{"compound": "La-Mg-Pd compound La₂MgPd₂", "space_group": "P4/mbm, #127", "system": "(110) slab, Pd-terminated, with La₂Pd₂ beneath", "method": "r2SCAN meta-GGA", "work function [eV]": 3.75}
{"compound": "CaPtSi", "space_group": "Pnma", "system": "(101) surface, ending in 2 Ca over Pt", "method": "r2SCAN meta-GGA", "work function [eV]": 2.59}
{"compound": "rhodium platinum germanide Rh₃PtGe₄", "space_group": "Pm, #6", "system": "(101̄) slab, Ge-terminated, with Ge and 2 Rh beneath", "method": "r2SCAN meta-GGA", "work function [eV]": 4.91}
{"compound": "Mg5In5Ga2", "space_group": "C2/m", "system": "(001) surface, ending in half a plane of MgIn2 over Mg2In", "method": "r2SCAN meta-GGA", "work function [eV]": 4.00}
{"compound": "Cr5Se8", "space_group": "C2/m", "system": "(001) surface, ending in 2 Se over 3 Cr", "method": "r2SCAN meta-GGA", "work function [eV]": 5.52}
{"compound": "Ag2F5", "space_group": "P-1", "system": "(001) surface, ending in F over F and F", "method": "r2SCAN meta-GGA", "work function [eV]": 8.80}
{"compound": "W6Fe7", "space_group": "R-3m", "system": "(0001) surface, ending in W over Fe", "method": "r2SCAN meta-GGA", "work function [eV]": 4.65}
{"compound": "Y3NiAl3Ge2", "space_group": "P-62m", "system": "(11-20) surface, ending in Al over 2 Y", "method": "r2SCAN meta-GGA", "work function [eV]": 2.82}